First-principles data

Cd2SeTe (P3m1, #156) by DFT (PBE) => volume per atom 33.0 Å³ per atom